compound & case & method & remark & core-level C 1s binding-energy shift (relative to C bonded to N and 3 C in gaseous SiH2(NHtBu)2) [eV] & initial-state part of the C 1s shift (relative to C bonded to N and 3 C in gaseous SiH2(NHtBu)2) [eV] & final-state (screening) part of the C 1s shift (relative to C bonded to N and 3 C in gaseous SiH2(NHtBu)2) [eV] \\
\hline
amorphous SiO$_2$ bearing 4.1 OH groups per square nanometer & C atom (in C4H12NSi; bonded to N and 3 C) of the adsorbed product of the step O-H* + SiH2(NHtBu)2 → O-SiH2(NHtBu)* + tBuNH2, coverage 0.69 per nm² & r2SCAN ΔSCF on r2SCAN+rVV10 geometries & not checked against measurements; one small patch, and a learned potential made the glass; the surface is metastable, as it has a lower form; the product may have lower forms & 0.20 & 0.76 & -0.56 \\